Computed values

r²SCAN+rVV10 run on one adsorbed Zn atom on an W(211) substrate (remark: this method missed its lab check on metal adatoms; the program warned about an electronic state; the slab's magnetism may be an artefact) finished: adatom adsorption energy E_ads (gas-phase atom as zero, negative if bound) = -2.454 eV
HSE06-D3(BJ)//r²SCAN+rVV10 run on α-cristobalite SiO2(101) with 4.9 single silanols per nm², reaction In-O-H* + SiH3(NiPr2) → In-O-SiH3* + HNiPr2 (next cycle's ligand exchange; following O-H* + InMe3 → O-InMe2* + CH4 and then O-InMe2* + H2O → O-InMe(OH)* + CH4 and then O-InMe(OH)* + H2O → O-In(OH)2* + CH4; the grafted In is bonded to one O and one OH of the surface), 1.63 nm² cell (remark: the starting surface has a lower form) finished: calculated pre-reaction bandgap of the thin slab with surface states included = 6.17 eV, ε_HOMO of the starting slab relative to the vacuum level = -8.52 eV, lowest unoccupied energy level of the starting slab with respect to vacuum = -2.35 eV, calculated E_gap (thin slab, incl. surface states, TS) = 5.34 eV
HSE06 on r²SCAN geometries run on amorphous form of Ga2O3, O atom (bonded to 3 Ga; 3.29 Å from the defect) at interstitial H (charge +1; as a hydroxyl; nearest metals Ga at 2.4 Å, Ga at 2.4 Å, Ga at 2.6 Å, Ga at 2.7 Å and Ga at 3.4 Å) (remark: such values missed their lab check; a learned potential made the glass) finished: ¹⁷O quadrupole coupling constant (C_Q) = 3.34 MHz
HSE06-D3(BJ) on r²SCAN+rVV10 geometries run on bilayer of PtSSe (S-Pt-Se from the bottom) on PtSe2 in AbC AcB stacking, sites lettered from the bottom, anions in capitals, strained to a common lattice (remark: not checked against measurements) finished: dipole potential step (upper vacuum relative to lower vacuum) = 709.8 mV
r²SCAN+rVV10//rev-vdW-DF2 run on CHOH adsorbed on an Ir(111) slab already carrying 2.5 Me-amd per nm², 1.61 nm² cell, Me-amd: N,N'-dimethylacetamidinate (remark: the same calculation in rev-vdW-DF2 missed its lab check on clean surfaces; the clean surface's cell may differ in width) finished: change in adsorption energy relative to the clean surface (positive = weaker binding) = 0.27 eV
r²SCAN+rVV10 run on hydroxylated monoclinic HfO2(-111) slab carrying 2.3 bridging and 2.3 terminal OH groups per square nanometer, band of the Hf-O stretch of OH bonded to Hf and In (mixed with the symmetric In-C stretch of CH3 bonded to In; In-O stretch of OH bonded to Hf and In; one mode per cell) at the reacting site after the step O-H* + InMe3 → O-InMe2* + CH4, 1.3 nm² cell (remark: noisy force constants; the product may have lower forms) finished: Cartesian interatomic force constant along the bond = 7.8 eV/Å²
RPBE//rev-vdW-DF2 run on the reaction SiH2I2* → SiH2I* + I* on Si-terminated IrSi(011) (axes b < a < c) precovered with 19.1 Ir per nm², 1.57 nm² cell (remark: the surface itself rearranges; an adsorbed state may be short-lived; the saddle is mainly another motion than the bond's breaking) finished: reverse activation barrier from the separately adsorbed products = 2.14 eV
PBEsol on rescaled r²SCAN geometries run on Cu (Fm-3m), substitutional-interstitial Ni-N pair (Ni on the Cu site), 108-site supercell (remark: not checked against measurements) finished: binding energy of the lowest-energy configuration found (positive = attractive) = 0.355 eV
HSE06 on r²SCAN geometries run on amorphous InGaZnO4, O atom (bonded to 2 Ga and 1 Zn; 3.21 Å from the defect) at an O vacancy with one H 2.1 Å away (charge -1; as H on metal; the missing O was bonded to 1 Ga and 2 Zn; the metals nearest to the vacant site are Zn at 1.4 Å, Ga at 1.6 Å, Zn at 2.8 Å, Zn at 3.4 Å and Zn at 3.6 Å) (remark: such values missed their lab check; a learned potential made the glass; metals trap two of the electrons, and in HSE06 such forms are almost never as stable as charge +1; the sign means little, as η is near 1) finished: ¹⁷O quadrupole coupling constant (C_Q) = -3.08 MHz
HSE06 on r²SCAN geometries run on amorphous Ga-Zn mixed oxide with a molar Ga-to-Zn ratio of 1:1, O atom (bonded to 1 Ga and 3 Zn; 2.73 Å from the defect) at interstitial H (charge -1; as H on metal; nearest metals Zn at 1.7 Å, Zn at 1.7 Å, Ga at 3.1 Å, Ga at 3.2 Å and Ga at 3.4 Å) (remark: such values missed their lab check; a learned potential made the glass; usually not the lowest form at this charge; the sign means little, as η is near 1) finished: ¹⁷O quadrupole coupling constant (C_Q) = -2.13 MHz
ωB97M-V/C-PCM//B3LYP-D4 run on the aqueous cleavage of the Si-O bond of Si(OH)2F-OH by acid hydrolysis with H3O⁺, 3 further explicit waters, etchant at 1 mol/L, associative path (remark: this method missed its lab check; probably too high, as the hydronium must stay beside the bond) finished: complexation free energy at 25 °C (reactant complex minus separated reactants) = 35.4 kJ/mol, relative Gibbs energy of intermediate 1 (adduct, 25 °C, separated reactants = 0) = 75.2 kJ/mol, G_rel of intermediate 2 (adduct, 25 °C, reference: reactants at infinite separation) = 63.0 kJ/mol, Gibbs free energy of the third intermediate (adduct) relative to the separated reactants at 25 °C = 74.5 kJ/mol, ΔG(TS4) vs. separated reactants (Si–O cleavage, 25 °C) = 66.4 kJ/mol, G(product complex) − G(separated reactants) at 25 °C = 33.0 kJ/mol
RPBE//rev-vdW-DF2 run on reaction Ru(acac)3* → Ru(CH3C(O)CHC(CH2)O)(acac)2* + H* on Ru(10-15) predosed with 5.9 Si per nm², 1.69 nm² cell, acac: acetylacetonate (remark: the reactant is unbound in this method, so this means little) finished: barrier height from the adsorbed reactant to the transition state = 0.20 eV
LAK on r²SCAN geometries run on amorphous mixed oxide of indium, gallium and zinc in the atomic proportions 2:1:3, O atom (bonded to 2 In and 1 Zn; 2.91 Å from the defect) at interstitial H (charge -1; as H on metal; nearest metals Ga at 1.6 Å, In at 1.9 Å, Zn at 2.7 Å, Zn at 3.0 Å and Ga at 3.2 Å) (remark: such values missed their lab check; a learned potential made the glass; usually not the lowest form at this charge) finished: ¹⁷O quadrupole coupling constant (C_Q) = 4.38 MHz
r²SCAN with semicore states run on amorphous In-Ga mixed oxide with a molar In-to-Ga ratio of 1:5, Ga atom (bonded to 4 O at 1.85 to 1.89 Å), defect-free, quenched sample 4 (remark: such values missed their lab check; a learned potential made the glass; the sign means little, as η is near 1) finished: ⁷¹Ga quadrupole coupling constant (C_Q) = 12.8 MHz
binary-encounter-Bethe (BEB) theory on G0W0 levels//ωB97X-D3(BJ) run on gaseous Ti(MeCp)Cl3, name: trichloro(methylcyclopentadienyl)titanium (remark: not checked against measurements) finished: electron-impact TICS at 70 eV = 28.1 Å², electron-impact TICS at 100 eV = 27.2 Å², electron-impact TICS at 200 eV = 21.3 Å², electron-impact TICS at 500 eV = 12.4 Å², electron-impact TICS at 1000 eV = 7.47 Å²
r2SCAN run on V2N (P-31m), Ga on N's site, the lowest of the inequivalent sites (remark: not checked against measurements) finished: solution energy of Ga relative to bulk Ga and N2 = 6.71 eV
BEEF-vdW + harmonic transition-state theory on rescaled rev-vdW-DF2 geometries and vibrations run on outward B diffusion at Mo(111), 1.9 B atoms/nm², from its most stable site up to 2.15 Å deep to that on the surface (remark: not checked against measurements; a host atom moved far off its site; a whole plane shifted sideways, so it may depend on the slab's size) finished: base-10 logarithm of the rate constant in s⁻¹ at 200 °C = -2.8, base-10 logarithm of the rate constant in s⁻¹ at 300 °C = -0.2, base-10 logarithm of the rate constant in s⁻¹ at 400 °C = 1.7
r2SCAN run on ZnO (P63mc) with Mo on 1.39% of the Zn sites (5.9×10²⁰ cm⁻³), periodic array of neutral dopants, at the undoped r2SCAN lattice, site symmetry 3m, no spin-orbit coupling (remark: not checked against measurements) finished: Ē_d,maj − EV of the lowest Mo d level in the CB = 3.12 eV, bottom of the lowest majority-spin Mo d level in the conduction band, above the valence band edge = 2.95 eV, top of the lowest Mo d level for majority spin inside the conduction band, VBM-referenced = 3.27 eV, occupancy of the lowest majority-spin Mo d level in the conduction band = 0.0 %, Mo contribution to the lowest Mo d level in the conduction band, majority-spin channel = 49 %
HSE06 run on SiO2 layer on Si0.75Ge0.25(110) strained to match silicon in-plane, Si dangling bond (backed by three Si, a centre of the Pb family) near the interface, 0.9 Å into the Si0.75Ge0.25 from interface 1, total charge 0, reaction: Si• + NH3 → Si-NH2 + H (remark: one path at one site in one model; the bonds that change differ from those named; the released atom ends up bonded, not free; the products have a lower arrangement; not checked against measurements) finished: reverse barrier = 0.21 eV
r²SCAN ΔSCF run on wurtzite AlN, Li–Sc defect pair (Li_Al–Sc_Al), charge -2, atom: Li with 4 N at 2.00 to 2.06 Å, part of the defect (remark: such values missed their lab check, which had only other elements) finished: Li 1s binding energy minus that of lithium substituting for aluminum in charge state -2 = 0.07 eV, Li 1s BE shift due to initial-state effects, relative to the Li-on-Al defect at q = -2 = 0.11 eV, final-state component of the Li 1s CLS (vs. Li_Al with q = -2) = -0.04 eV
DD-PBE0 on HSE06 geometries run on zinc-blende GaP (F-43m), Zn on Ga's site next to a vacancy of P, charge +1, spin 1/2, about C3v symmetry, nucleus: P with 4 Ga at 2.36 Å, 5.79 Å from the atom with the most spin, mean of 6 alike (remark: this charge is never the stable one) finished: Voronoi spin population of the atom = 0.005 electrons
rev-vdW-DF2 run on pristine Al(111), ordered monolayer of the carboxylic acid C19H38O2 (R-COOH → RCOO* + ½ H2, R = octadecyl), 4.15 molecules per nm², 2 per cell (remark: not checked against measurements; a thicker slab binds a little more weakly) finished: energy of reaction per attached molecule starting from the unfunctionalised substrate and the gas (negative if downhill) = -3.26 eV, area-normalized reaction energy with respect to the uncoated substrate and the vapor (negative values favorable) = -13.5 eV/nm²
CCSD(T) with measured sublimation enthalpies and rev-vdW-DF2's formation energy of the solid run on reaction MoCl5(g) + 13/6 SiH3CH3(g) → MoSi2(s) + 1/6 SiCl3CH3(g) + 2 CH4(g) + 9/2 HCl(g) finished: reaction enthalpy at 298 K = -3.82 eV
r2SCAN run on amorphous mixed oxide of indium, gallium and zinc in the atomic proportions 1:3:2, 15 O atoms (those within 4 Å of the defect) at an O vacancy holding one H (charge -1; as H on metal; the missing O was bonded to 2 Ga and 1 Zn; nearest metals Ga at 1.6 Å, Zn at 1.7 Å, Ga at 1.9 Å, Ga at 2.9 Å and Zn at 3.4 Å) (remark: not checked against measurements; a learned potential made the glass; it may ionize in a larger cell; metals trap two of the electrons, and in HSE06 such forms are almost never as stable as charge +1; without the cell's charged background, about 0.2 eV higher per unit of positive charge) finished: initial-state contribution to the mean oxygen 1s binding-energy shift from the same atoms in the absence of the defect = -0.18 eV